r2SCAN+rVV10 gives SiMe2(NMe2)2 adsorbed on fluorinated β-Ga2O3(010), with 2.9 terminal F and 8.7 bridging F per nm² (non-dissociative adsorption, θ = 0.73 nm⁻²) (remark: the surface is metastable, as it has a lower form) a shortest bond from adsorbate N to surface Ga of 2.06 Å, a largest Δd(Si-N) on adsorption of 0.178 Å, a largest Δd(C-N) on adsorption of 0.063 Å and a largest Δd(Si-C) on adsorption of 0.021 Å.